oxygen interstitial near the heterointerface of an amorphous SiO2 film on amorphous InGaZnO4, 5.7 Å into the amorphous InGaZnO4 from interface 1, bonded to 1 In + 1 O + 1 Zn at charge +2, bonded to 2 Ga + 1 In + 1 Zn at charge -2, Fermi level at the VBM of amorphous InGaZnO4, against O2 molecules by r2SCAN (remark: one site in one model; its depth differs with its charge; not checked against measurements) => defect formation energy E_f for q = +1 0.85 eV
second intermediate of Si–N bond scission in SiF3–N(CH3)SiH3 (SiCN cluster model) by aqueous F⁻, 3 further explicit waters, etchant at 1 mol/L, associative path; at this point: adduct by B3LYP-D4/C-PCM => r(Si–N_leaving) 1.790 Å, Si–O bond distance (new bond) 1.992 Å, entering group–reaction centre–leaving group bond angle 89 deg
Sc2O3 (amorphous), one He atom, most stable site in a single supercell, center 2.1 Å from the nearest unperturbed host atom, shortest guest–host distance d(He–Sc) = 2.14 Å, static by r2SCAN+rVV10 (remark: a learned potential made the glass) => Bader topological charge of He -0.04 e, largest atomic displacement u_max (glass atoms only) 0.06 Å, host strain energy 0.03 eV
gas-phase dissociative ionization e⁻ + ScCp2(SH) → ScCp(SH) + Cp⁺ + 2 e⁻ by r2SCAN-D4//ωB97X-D3(BJ) (remark: not checked against measurements) => thermochemical threshold Eth(0 K) 12.45 eV
interstitial N near the Si(001)/Si4O5N2 interface, depth 1.5 Å in Si (interface 2), bonded to 3 Si in charge state +1 and to 2 Si in charge state -1 by HSE06 (remark: one site in one model; its rebonding leaves an atom further out short of a bond) => net spin moment, q = 0 1 Bohr magnetons, distance from the N atom to its nearest bonded neighbor, Si, in the 0 charge state 1.740 Å, IAO charge on the nitrogen atom (q = 0) -1.04 e, maximum Hirshfeld spin moment on a single atom (Si), charge state 0 0.49 Bohr magnetons
Ta(CH3O)4(HCHO) + NH3 abstraction channel of the gas-phase Ta(CH3O)5 + NH2 reaction by transition-state theory with Eckart tunneling on ωB97M-V//ωB97X-D3(BJ) (remark: not checked against measurements; overstated, as the saddle lies below the reactants) => log10 per-collision reaction probability (HPL, 100 °C) -1.8, log10 per-collision reaction probability (HPL, 200 °C) -2.5, log10 per-collision reaction probability (HPL, 300 °C) -2.9, log10 per-collision reaction probability (HPL, 400 °C) -3.1
zinc-blende gallium monophosphide (F-43m, cubic), hydrogen interstitial paired with sulfur incorporated on the phosphorus sublattice (H_i–S_P), charge 0, C3v symmetry, local vibrational mode: the 3rd highest of 3 found about its light atoms, 2-fold degenerate, in a phonon gap by RPBE at r2SCAN's lattice (remark: its lab check passed, but had no case like this) => ω_harm (64-site cell, 1 k-point) 292 1/cm
a-Ga2O3, Ga atom (neighbours O at 1.85, 1.86, 1.92 and 1.96 Å; nearest metal Ga at 3.03 Å; 3.26 Å from the defect) at interstitial H (charge +1; as a hydroxyl; nearest metals Ga at 2.4 Å, Ga at 2.5 Å, Ga at 2.8 Å, Ga at 3.0 Å and Ga at 3.1 Å) by LAK on r2SCAN geometries (remark: such values missed their lab check; a learned potential made the glass; includes a lasting rearrangement of the glass) => ⁷¹Ga quadrupolar coupling constant C_Q 15.7 MHz, quadrupolar asymmetry parameter ηQ 0.62
Hf(cyclo[CCHCHCHCH])(CH3)2Cp adsorbed on Si-terminated HfSi(210) (axes b < c < a) by rev-vdW-DF2 (remark: this method missed its lab check; an adsorbate's ring lies on the surface, and has nearly left its metal) => formation energy E_f with respect to solid hafnium and gaseous CH4 and H2 9.36 eV
hexagonal La2O3 (P-3m1), Al on La's site next to interstitial H, charge -1, atom: Al with 4 O at 1.78 to 1.82 Å, part of the defect by r2SCAN => ground-state Bader charge of Al 2.45 e
amorphous mixed oxide of indium, gallium and zinc in the atomic proportions 2:3:1, In atom (bonded to 6 O; 3.68 Å from the defect) at interstitial H (charge -1; as H on metal; nearest metals Ga at 1.9 Å, Ga at 2.0 Å, In at 2.0 Å, Zn at 2.6 Å and In at 3.3 Å) by r2SCAN (remark: not checked against measurements; a learned potential made the glass; usually not the lowest form at this charge; without the cell's charged background, about 0.2 eV higher per unit of positive charge; with the core hole its sign may differ) => In 1s BE shift (initial state only) vs. mean In BE of the defect-free film -0.02 eV, initial-state In 1s core-level shift (CLS) from the same atom's binding energy in the pristine structure -0.03 eV
an Al vacancy near the interface of Si3N4 on the polar faces of Al0.25Ga0.75N, 3.9 Å into the Al0.25Ga0.75N from interface 2, the N face, (000-1), of Al0.25Ga0.75N against Si3N4, at a site bonded to 4 N by HSE06 (remark: one site in one model; this method missed its lab check) => effective correlation energy U for defect charge q = 0 0.51 eV